{"compound": "Σ73 (830)[001] symmetric tilt grain boundary in fcc Cu", "method": "DFT (PBEsol)", "remark": "the same calculation in r2SCAN missed its lab check", "grain boundary energy [J/m²]": 1.103}